Computed values

MnSnPb (Ima2) by PBEsol → volume 20.4 Å³/atom
hexagonal Hf$_8$Ti (P6/mmm, #191) by HSE06 → volume 21.8 Å³/atom